Calculated properties

At the strained cells' stresses (r²SCAN+rVV10) level, Cd₄BeTe₅ [I4̄] shows a longitudinal modulus, as AMSET was given it of 69 GPa.
According to HSE, strontium gallate [Pnma] has a calculated band gap of 4.68 eV. In experiments on SrGa2O4 (phase not stated), the optical gap is 4.7 eV (optical absorption).
According to r²SCAN, MgNi4Al8 [I4/mmm] has an energy of formation of -0.46 eV/atom.
At the a photodiode's simulation (drift-diffusion, with HSE06's gap and AMSET on r²SCAN's bands) level, MgZn₂Se₃ [Cc] (remark: for evenly absorbed light, since the calculation absorbs none) shows a photodiode bandwidth of 12.99 GHz and a saturation current density of 3234.5 A/cm².